Simulation summary

According to r²SCAN+SOC, La2PtGe3 [Pmm2] has a density of states within about 0.4 eV of the Fermi energy of 0.426 states/eV per atom.
At the rev-vdW-DF2 level, the Nb_Pt^0 defect in Nb4Pt [Fmmm] (Nb-rich limit, 35-atom supercell) (remark: doubtful: it includes the strain energy of another functional's geometry) shows a ΔE_f of -0.05 eV.
According to HSE06 hybrid DFT, the (100) surface of InRhO3 [Pnma] (5.4 Å film) has an E_surf of 1.68 J/m².
According to r2SCAN meta-GGA, the v_O^0 defect in Sr3InO [Pm-3m] (40-site supercell, all Δμ = 0 relative to the elemental phases) has a ΔE_f of 6.41 eV.
According to r²SCAN+rVV10, the v_Mo^0 defect (next to 4 S and 2 Te) in Mo4S3Se2Te3 [Pm] (24-site supercell, all Δμ = 0 relative to the elemental phases) has a ΔE_f of 4.95 eV.
According to rVV10, the v_Sn^0 defect in CdSnS2 [P4/mmm] (32-site supercell, all Δμ = 0 relative to the elemental phases) has a ΔE_f of 1.10 eV.
According to r²SCAN+SOC, Bi substituting for Cu in CuInTe2 [I-42d] (1 in 8) (remark: doubtful: it includes the strain energy of another functional's geometry) has a substitution energy of 2.47 eV.
At the HSE06 hybrid DFT level, the Sb_Te defect in HgZnTe2 [I-42d] (1 out of 16) shows a substitution energy of 1.56 eV.
At the DFT (PBEsol) level, a (11-20)-cut slab of Ni2Ga2Al (≈8-Å-thick layer with the outermost Al substituted by Sn, indices in the ordered crystal's lattice basis) shows a mean nearest-neighbour (NN) spacing of 2.400 Å, a separation of the outermost nuclei along the surface normal of 6.839 Å and a substituent–host nearest-neighbor distance in the film of 2.512 Å.
According to r2SCAN meta-GGA, the Bi_Pd^0 defect in Bi2Pd [Pa-3] (simulation box of 24 atoms) has a density of states within about 0.4 eV of the Fermi energy of 0.465 states/eV per atom.
According to r2SCAN meta-GGA, Hf substituting for Zr (7-fold site) in Zr3CoSi3 [C2/m] (1 in 18) has a density of states within about 0.4 eV of the Fermi energy of 0.508 states/eV per atom.
At the DFT (PBEsol) level, the Be_Si defect (site 1 of 5) in silicon carbide [P3m1] (doped with 5% beryllium) shows a reflectance at 589 nm of 15.91 %, an optical constant n at 589 nm of 2.322, a 589 nm extinction coefficient of 0.101, an optical constant n at 193 nm of 3.881 and a 193 nm extinction coefficient of 1.993.